Simulation summary

cubic EuGd2O4 in Fd-3m, 155Gd Mössbauer parameters by r²SCAN → isomer shift δ at the Gd site referred to a source embedded in SmPd3 0.49 mm/s, Gd Mössbauer quadrupole coupling constant e²qQ -6.39 mm/s, V_zz(Gd) -14.5 ×10²¹ V/m², EFG asymmetry parameter η at the Gd site 0.00
orthorhombic NaGdGeO4 in Pnma, 155Gd Mössbauer parameters by r²SCAN → isomer shift δ at the Gd site referred to a source embedded in SmPd3 0.50 mm/s, Gd Mössbauer quadrupole coupling constant e²qQ 7.10 mm/s, V_zz(Gd) 16.1 ×10²¹ V/m², EFG asymmetry parameter η at the Gd site 0.41
huntite-type gadolinium gallium borate, 155Gd Mössbauer parameters by r²SCAN → isomer shift δ at the Gd site referred to a source embedded in SmPd3 0.55 mm/s, Gd Mössbauer quadrupole coupling constant e²qQ -4.42 mm/s, V_zz(Gd) -10.0 ×10²¹ V/m², EFG asymmetry parameter η at the Gd site 0.00
hexagonal Gd3CuAl3Ge2 in P-62m, 155Gd Mössbauer parameters by r²SCAN → isomer shift δ at the Gd site referred to a source embedded in SmPd3 0.46 mm/s